Within r2SCAN+rVV10, a surface O atom (bonded to Si, and to Si of the adsorbate; 2.3 Å below the adsorbate-free surface's top heavy atom) beside reacted SiCl4 (split into Cl3Si (on O) and Cl (on Si)) on SiO2 (amorphous, Si-CH3 coverage 4.1 nm⁻²) (adsorbed at a surface density of 0.69 × 10¹⁴ per cm²) (remark: one small patch, and a learned potential made the glass; other products may be lower) is found to have a bond length O-Si of 1.63 Å and a bond length O-Si (to the adsorbate) of 1.60 Å.